Calculations on Cd5SSe3Te [R3m, #160] with r²SCAN yield a formation energy from the elements of -0.6 eV per atom.
With WC, we obtain for Fe2NiZnC [P4/mmm, #123] (remark: doubtful: it includes the strain energy of another functional's geometry) a formation energy from the elements of -0.1 eV per atom.
Calculations on Pb3SSe2 [C2/m, #12] (C2/m configuration) with LAK (remark: doubtful: it includes the strain energy of another functional's geometry) yield a formation energy from the elements of -0.7 eV per atom.
Calculations on LuZnF5 [C2/c, #15] with GGA-PBEsol yield a formation energy from the elements of -3.2 eV per atom.
Calculations on TaTi3Si2 [Fmm2] with r²SCAN yield a formation energy from the elements of -0.7 eV per atom.
Calculations on Pb3Zn3S2Se4 [Cm, #8] with MACE-MPA-0 (machine-learned potential) yield a formation energy from the elements of -0.5 eV per atom.
With r²SCAN, we obtain for InFeGaF6 [C2, #5] a formation energy from the elements of -2.5 eV per atom.
With PET-OMat-S (machine-learned potential), we obtain for silver antimony selenide [R-3m, #166] a formation energy from the elements of -0.2 eV per atom. Measurements on AgSbSe2 (Fm-3m) find a formation enthalpy of -91 kJ/mol (298 K, EMF).
With WC, we obtain for Hf3W [Immm] (remark: doubtful: it includes the strain energy of another functional's geometry) a formation energy from the elements of 0.1 eV per atom.
With SevenNet-l3i5 (machine-learned potential), we obtain for VTaMoMn [P42/mmc] a formation energy from the elements of -0.1 eV per atom.
With SevenNet-0+D3(BJ) (machine-learned potential), we obtain for ZrTiNi2Si2 [R3m] a formation energy from the elements of -0.7 eV per atom.
Calculations on Sr2CaIn2As4 [C2/m, #12] with vdW-DF (remark: doubtful: it includes the strain energy of another functional's geometry) yield a formation energy from the elements of -0.9 eV per atom.
Calculations on CaZrPb2O6 [P4mm, #99] with MACE-MPA-0 (machine-learned potential) (remark: doubtful: it relaxed to a cell whose proportions differ from the given one's by over 8%) yield a formation energy from the elements of -2.2 eV per atom.
Calculations on Ga2Al4Sb3As3 [Cm] with N12 (remark: doubtful: it includes the strain energy of another functional's geometry) yield a formation energy from the elements of -0.1 eV per atom.
Calculations on WNi3 [P2_1/m, #11] with OFR2 (remark: doubtful: it includes the strain energy of another functional's geometry) yield a formation energy from the elements of -0.1 eV per atom.
With DFT-LDA, we obtain for V5Te2 [I4/mmm, #139] (remark: doubtful: it includes the strain energy of another functional's geometry) a formation energy from the elements of -0.1 eV per atom.
With r²SCAN, we obtain for Zn3InAlS6 [R3, #146] a formation energy from the elements of -1.0 eV per atom.
Calculations on LuAg4 [I4/m, #87] with PET-OMAD-S (machine-learned potential) yield a formation energy from the elements of -0.2 eV per atom.
With GGA-PBEsol, we obtain for TaTiMoPd [P4mm] a formation energy from the elements of -0.3 eV per atom.
Calculations on MoNi3 [P63/mmc] with PET-OMat-S (machine-learned potential) yield a formation energy from the elements of 0.0 eV per atom.
With GGA-PBEsol, we obtain for LaFe2AlO6 [P4/mmm, #123] (remark: doubtful) a formation energy from the elements of -1.8 eV per atom.
Calculations on Pt6In8Si [R-3, #148] with PBEsol+SOC yield a formation energy from the elements of -0.5 eV per atom.
With HSE, we obtain for Ru2RhNiAl4 [P4mm] a formation energy from the elements of -1.0 eV per atom.
With DFT-LDA, we obtain for Rb2Li2ZrSe4 [C222, #21] (remark: doubtful: it includes the strain energy of another functional's geometry) a formation energy from the elements of -1.3 eV per atom.